DFT results

| Crystal | Space group | System | Theory | Remark | Result |
|---|---|---|---|---|---|
| Ge5Si3 | P3m1 | -1.2% uniaxial strain along [0001] | Tersoff (force field) | without LO-TO splitting | highest optical phonon frequency at Γ 503 1/cm |
| Ag2Mn3BiO8 (silver manganese bismuth oxide) | R-3m, #166 | - | r2SCAN | - | maximum site-projected spin moment 3.330 μ_B |
| Ba | P63/mmc | - | PBEsol | doubtful | Fermi-surface average of vF 2.008 10⁵ m/s |
| CrVSb2 (chromium vanadium antimonide) | P-3m1, #164 | - | PET-OMat-S (machine-learned potential) | - | second-order elastic constant C44 80.67 GPa; Voigt-Reuss-Hill Poisson ratio ν_VRH 0.272; longitudinal wave speed cL in a polycrystal 4.029 km s⁻¹; aggregate shear-wave velocity VS 2.253 km s⁻¹; elastic-constant Debye temperature TD 271.1 K |
| AlBNSb | P-6m2, #187 | - | PBE+D3(BJ) | - | second-order elastic constant C44 15.88 GPa |
| Pd2InSb | Pmma | -2% biaxial strain in the (010) plane | PBE | - | longest Sb bond length in the first coordination shell 2.783 Å; relative change in the (010) interplanar spacing 2.529 % |
| MnSbSe2I | C2/m, #12 | opposite spins on successive (001) layers | LDA | - | calculated direct band gap 0.523 eV |
| Y2InGaO6 (yttrium indium gallium oxide) | P-6m2, #187 | +2% strain along the [1-100] axis, no transverse cell relaxation | HSE06@PBE | - | calculated direct band gap 4.103 eV |
| ordered Si0.5Ge2.5N4 | Pm, #6 | (001) biaxial strain, ε = +2.4% | PBEsol | - | lattice parameter a 8.199 Å; lattice parameter b 3.141 Å; lattice parameter c 7.948 Å; ρ 4.763 g cm⁻³; mean nearest-neighbour (NN) spacing 1.829 Å; shortest bond length from Si to its first coordination sphere 1.744 Å |
| Hf4S6TeSe | Pm, #6 | - | PET-MAD-S 1.6 (machine-learned potential) | doubtful: it includes the strain energy of another functional's geometry | E_f -1.68 eV/atom |
| Mg2CdZnO4 (magnesium cadmium zinc oxide) | P4/mmm, #123 | (100) biaxial strain, ε = -0.5% | WC | - | volume 10.6 Å³/atom |
| HfSnTe4 (hafnium tin telluride) | Imma, #74 | - | PBE | doubtful: it includes the strain energy of another functional's geometry | E_f -0.42 eV/atom |
| ordered Sn0.25Si0.75O2 | Fmm2, #42 | - | LDA | - | volume 19.4 Å³/atom |
| intermetallic Fe4MnNi2 | R-3m, #166 | - | PET-OMat-S (machine-learned potential) | without LO-TO splitting | highest optical phonon frequency at Γ 257 1/cm |
| Al2TaNbO8 (aluminum tantalum niobium oxide) | Cm, #8 | (010) biaxial strain, ε = +1.2% | PBE | - | lattice parameter a 12.41 Å; lattice parameter b 3.775 Å; lattice parameter c 6.604 Å; ρ 5.136 g cm⁻³; mean nearest-neighbour (NN) spacing 1.881 Å; shortest bond length from O to its first coordination sphere 1.792 Å |
| ZrGeSi2O8 | P1, #1 | - | rigid-ion Morse (force field) | - | volume 15.5 Å³/atom |